DFT results

SevenNet-l3i5 (machine-learned potential) predicts that neutral interstitial oxygen in rhombohedral ordered ZnSn0.5Ge0.5O3 [R3, #146] (40-atom cell, from the pure elements) has an E_form of 2.26 eV. PBE+D3(BJ) gives a neutral bromine-on-chlorine antisite defect (site 5 of 6) in monoclinic ordered RuCl1.5Br1.5 [Pm, #6] (32-atom cell, from the pure elements) an E_form of 0.18 eV. DFT-PBE gives a neutral oxygen monovacancy in rutile stannic oxide (24-atom cell, Sn-rich) (remark: doubtful: it includes the strain energy of another functional's geometry) an E_form of 1.46 eV. DFT-PBEsol predicts that a neutral oxygen monovacancy in rhombohedral Hf2CO [R-3m, #166] (28-atom cell, from the pure elements) has an E_form of 4.70 eV. MS2 gives a neutral carbon-on-nitrogen antisite defect (site 5 of 5) in monoclinic Hf3Zr3CN5 [Cm, #8] (36-atom cell, from the pure elements) (remark: doubtful: it includes the strain energy of another functional's geometry) an E_form of 2.08 eV. PET-MAD-S 1.6 (machine-learned potential) gives a neutral Ti vacancy (next to 6 Se) in TiMoSSe3 [P3m1] (36-atom cell, from the pure elements) (remark: doubtful: it includes the strain energy of another functional's geometry) an E_form of 5.12 eV. DFT-PBEsol gives a neutral P interstitial in CaCuP [P63/mmc] (24-atom cell, from the pure elements) an E_form of 1.55 eV. r2SCAN+rVV10 gives a neutral molybdenum monovacancy in trigonal NbMoSe3Te [P3m1, #156] (24-atom cell, from the pure elements) (remark: doubtful: it includes the strain energy of another functional's geometry) an E_form of 5.26 eV. PET-OMat-S (machine-learned potential) predicts that a neutral beryllium-on-nickel antisite defect in cubic Be4NiSi (beryllium nickel silicide) [F-43m, #216] (24-atom cell, from the pure elements) has an E_form of 2.06 eV. rev-vdW-DF2 gives a neutral lead monovacancy in α-lead monoxide (under -1.5% of biaxial strain in the (001) plane, 32-atom cell, O-rich) an E_form of 1.68 eV. DFT (LDA) gives a neutral tellurium monovacancy (site 1 of 4) in triclinic ordered InTe0.5Se0.5 [P1, #1] (32-atom cell, from the pure elements) (remark: doubtful: it includes the strain energy of another functional's geometry) an E_form of 1.59 eV. DFT-PBE predicts that a neutral hydrogen interstitial defect in rhombohedral ordered LiTa0.5Nb0.5O3 [R3, #146] (40-atom cell, from the pure elements) (remark: doubtful: it includes the strain energy of another functional's geometry) has an E_form of 1.29 eV.